Simulation summary

formula, case, functional, remark, result
HfF(OH)2⁺ formation from gas-phase HfF2(OH)2 (e⁻ + HfF2(OH)2 → HfF(OH)2⁺ + F + 2e⁻), -, B2GP-PLYP-D3(BJ)//ωB97X-D3(BJ), not checked against measurements, thermochemical reaction threshold ΔE(0 K) 13.84 eV
bare Mo(110), "C atom (bonded to 3 H and C, and to Mo of the surface) of intact adsorbed acetylacetone (enol), coverage 0.89 per nm²", RPBE ΔSCF on r2SCAN+rVV10 geometries, not checked against measurements, "core-level C 1s binding-energy shift (relative to C bonded to 3 H and C in gaseous Hacac, 1.49 Å from its heavy neighbour, after adding the adsorbate-free surface's work function) -1.56 eV"
a-Al2O3 with an OH site density of 7.2 sites/nm², "reaction O-H* + Mo(MeCp)(CO)2(NO) → O-Mo(CO)2(NO)* + MeCpH (Mo(MeCp)(CO)2(NO) = dicarbonyl(methylcyclopentadienyl)(nitrosyl)molybdenum) at a full inhibitor layer of acetic acid (bound by AcOH + OH* → C2H3O2* + H2O; 5.4 per nm²), less one molecule per cell,, supercell area of 1.11 nm²", r2SCAN+rVV10, an unconfirmed saddle; one patch of a glass that a learned potential made; the reference layer relaxed to a lower form; the slab has a lower form, "H–C distance between the reacting atoms in the transition state 1.38 angstrom; Mo–O distance between the reacting atoms in the transition state 2.15 angstrom; O–H distance between the reacting atoms in the transition state 1.27 angstrom; shortest reacting Mo–C bond distance in the transition-state structure, of 5 2.54 angstrom; reacting molybdenum–carbon distance at the transition state, longest of 5 3.85 angstrom"
clean Co(0001) surface, "reaction Ru(EtCp)2 → Ru(EtCp)* + EtCp* (Ru(EtCp)2 = bis(ethylcyclopentadienyl)ruthenium) at a full inhibitor layer of 3-hexyne (bound by hexyne → C6H9* + ½ H2; 3.4 per nm²), less one molecule per cell,, supercell area of 1.47 nm²", optB88-vdW//r2SCAN+rVV10, "not checked against measurements; from a constrained structure, not a true saddle", "ΔE_TS (vs. separated reactants) 1.93 eV; reaction barrier from the adsorbed state 2.93 eV; E_TS(inhibited) − E_TS(uninhibited), each at its best site 2.38 eV"
elementary step TiNBr2* → TiNBr* + Br* at the N/Ti-terminated (100) surface of TiN, -, RPBE//rev-vdW-DF2, the saddle has no imaginary mode on a rigid slab, energy barrier for the surface reaction from the adsorbed initial state 1.29 eV
amorphous-phase Ta2O5, "reaction Ta-O + HF → Ta-F + H-O of one molecule with one Ta-O bond, for one representative 2.07 Å Ta–O bond, attacked Ta coordinated by 6 O, leaving O by 3 Ta, at 106° and 106° to the breaking bond", transition-state theory on r2SCAN+rVV10, not checked against measurements; a learned potential made the glass; other bonds change too; the search is unsure in glasses with a metal; the attacked bond doesn't fully break; a higher saddle may lie on the way; no tunnelling or back reaction, "log₁₀ of the elementary-step rate constant in s⁻¹ once the molecule has reached the bond, at 400 °C 1.2; common logarithm of the rate per bond in s⁻¹ at sorption equilibrium with 1 bar of gas at 400 °C -4.4; log₁₀ of the elementary-step rate constant in s⁻¹ once the molecule has reached the bond, at 900 °C 6.1; common logarithm of the rate per bond in s⁻¹ at sorption equilibrium with 1 bar of gas at 900 °C -0.2"
amorphous ZrO2 on amorphous Al2O3, Al atom (bonded to 3 O at 1.79 to 1.84 Å and 1 Al at 2.62 Å; 1.5 Å from the defect's centre; 4.7 Å into the amorphous Al2O3 from the interface) at an O vacancy (charge 0; 5.2 Å into the amorphous Al2O3 from the interface) in a stack, HSE06 ΔSCF, atoms' shifts narrowly missed their lab check; one small model of the interface; the frozen core made Al's shifts 12% off in test molecules, XPS binding-energy shift of Al 2p from the same atom's defect-free value -1.14 eV
gaseous Hf(EtCp)(NMe2)2⁻, anion of: bis(dimethylamido)(ethylcyclopentadienyl)hafnium, ωB97M-V//ωB97X-D3(BJ), more diffuse functions might bind the anion more, spin multiplicity of the ground state 1